First-principles data

LAK run on TaTiGe2 (space group P4/mmm, no. 123) finished: mean density of states in a window of roughly ±0.2 eV centred on EF = 0.687 states/eV per atom